We ran r2SCAN+rVV10//rev-vdW-DF2 on the surface reaction RuH2(PF3)4_ads → RuH(PF3)4_ads + H_ads on Ru(0001) with 5.7 × 10¹⁴ cm⁻² of preadsorbed CO (1.59 nm² cell) (remark: the same calculation in rev-vdW-DF2 missed its lab check on clean surfaces' barriers; it may split as it lands) and found that its activation barrier relative to the adsorbed reactant is 0.13 eV.

When the reaction Rh(acac)(CO)2* → Rh(CO)2* + acac* on Rh(211) precovered with 1.7 acac per nm² (1.78 nm² cell, acac: acetylacetonate) is calculated with rev-vdW-DF2 (remark: this method missed its lab check on clean surfaces' barriers), the activation barrier relative to the adsorbed reactant is 0.56 eV.

We ran rev-vdW-DF2 on the surface reaction (CH3)2NNH2_ads → CH3N(CH2)NH2_ads + H_ads on Mo(110) with 1.7 × 10¹⁴ cm⁻² of preadsorbed C6H6 (1.75 nm² cell) (remark: this method missed its lab check on clean surfaces' barriers) and found that its activation barrier relative to the adsorbed reactant is 0.36 eV.

We ran optB88-vdW//rev-vdW-DF2 on the reaction SiH3N(CH3)2* → N(CH3)2* + SiH3* on Si-terminated PtSi(011) (axes b < a < c) precovered with 5.1 F per nm² (1.58 nm² cell) (remark: the same calculation in rev-vdW-DF2 missed its lab check on clean surfaces' barriers; the surface itself rearranges; the layer rearranges into a higher form than its reference, and a lower one may exist) and found that its activation barrier relative to the adsorbed reactant is 0.84 eV.

When the elementary step CH2CCH(CH2)O* + * → CH2CH(O)CCH* + H* on Ir(100) is calculated with RPBE//rev-vdW-DF2, the activation barrier relative to the adsorbed reactant is 0.50 eV.

When the decomposition of HCl* to Cl* and H* on the (10-12) surface of NbSi2, Si-terminated and precovered with 5.2 Cl per nm² (1.53 nm² cell) is calculated with optB88-vdW//rev-vdW-DF2 (remark: the same calculation in rev-vdW-DF2 missed its lab check on clean surfaces' barriers), the activation barrier relative to the adsorbed reactant is 0.33 eV and the reverse barrier referenced to the products adsorbed separately is 1.43 eV.

When the reaction Al(Me-amd)(C2H5)* → Al(Me-amd)* + C2H5* on Al-terminated NiAl(100) (Me-amd: N,N'-dimethylacetamidinate) is calculated with RPBE//rev-vdW-DF2 (remark: the barrier may be too low, as DFT didn't follow the whole path), the activation barrier relative to the adsorbed reactant is 1.31 eV.

We ran r2SCAN+rVV10//rev-vdW-DF2 on the reaction Ni(CH2CHCH2)(Cp)* → Ni(CH2CHCH2)* + (Cp)* on Ni/Si-terminated NiSi(010) (axes b < a < c) (remark: the same calculation in rev-vdW-DF2 missed its lab check) and found that its activation barrier relative to the adsorbed reactant is 0.25 eV and its apparent activation barrier, referenced to the gas-phase reactant is -2.84 eV.

When the reaction Mo(NH3)Br3* → Mo(HBr)(NH2)Br2* on Mo/N-terminated β-Mo2N(001) is calculated with r2SCAN+rVV10//rev-vdW-DF2 (remark: the same calculation in rev-vdW-DF2 missed its lab check; may include the slab's own magnetism; the barrier may be too low, as DFT didn't follow the whole path; the barrier may be far too high, as the path may not begin at the reactant's lowest pose), the activation barrier relative to the adsorbed reactant is 2.31 eV.

We ran optB88-vdW//rev-vdW-DF2 on the reaction Cu(P(CH3)3)(Cp)* → Cu(Cp)* + P(CH3)3* on Al/Cu-terminated η2-CuAl(001) (axes b < c < a) (remark: the same calculation in rev-vdW-DF2 missed its lab check) and found that its activation barrier relative to the adsorbed reactant is 0.09 eV and its apparent activation barrier, referenced to the gas-phase reactant is -1.97 eV.

When SiH2I2* dissociation into SiHI2* and H* on the Si-terminated (112) surface of tetragonal MoSi2 with 8.1 preadsorbed Cl atoms per nm² (1.24 nm² cell) is calculated with r2SCAN+rVV10//rev-vdW-DF2 (remark: the same calculation in rev-vdW-DF2 missed its lab check on clean surfaces' barriers; the surface itself rearranges; the layer has a lower arrangement that the search missed; the layer rearranges into a higher form than its reference, and a lower one may exist; may include a further rebuilding of the surface), the activation barrier relative to the adsorbed reactant is 2.38 eV.

When the reaction Cu(CF3C(O)CC(CF3)O)(cod)* → Cu(cod)* + CF3C(O)CC(CF3)O* on Al/Cu-terminated θ-CuAl2(101) (cod: 1,5-cyclooctadiene) is calculated with optB88-vdW//rev-vdW-DF2 (remark: the same calculation in rev-vdW-DF2 missed its lab check; the saddle has no imaginary mode on a rigid slab), the activation barrier relative to the adsorbed reactant is 0.25 eV.

When CH3CHCH2(ads) → CH2CHCH2(ads) + H(ads) on TiN(100) with mixed N/Ti termination is calculated with r2SCAN+rVV10//rev-vdW-DF2 (remark: the same calculation in rev-vdW-DF2 missed its lab check), the activation barrier relative to the adsorbed reactant is 1.09 eV and the apparent activation barrier, referenced to the gas-phase reactant is 0.43 eV.

We ran optB88-vdW//rev-vdW-DF2 on RuF3(ads) → RuF2(ads) + F(ads) on RuAl(110) with mixed Al/Ru termination (remark: the same calculation in rev-vdW-DF2 missed its lab check; further bonds break past the saddle) and found that its activation barrier relative to the adsorbed reactant is 0.58 eV.

We ran optB88-vdW//rev-vdW-DF2 on ring scission of cyclo[CCCHCHCHCH]* giving the open chain CCHCHCHCHC* on Si-terminated Mo5Si3(110) (remark: the same calculation in rev-vdW-DF2 missed its lab check) and found that its activation barrier relative to the adsorbed reactant is 1.61 eV.

When SiHF(ads) → SiH(ads) + F(ads) on Ti5Si3(0001) with mixed Si/Ti termination is calculated with RPBE//rev-vdW-DF2 (remark: the program warned about an electronic state; the barrier may be too low, as DFT didn't follow the whole path), the activation barrier relative to the adsorbed reactant is 0.14 eV.